Calculated properties

[PBEsol] SrCuNiAs2 (space group I-4m2, no. 119), substitutional germanium on the arsenic site, 1 of 10 replaced: a = 4.136 Å, c lattice constant = 10.24 Å, doped-site bond distance d_avg, averaged over the 4 nearest neighbours = 2.383 Å, atomic volume change ΔΩ/Ω_0 = -0.218 %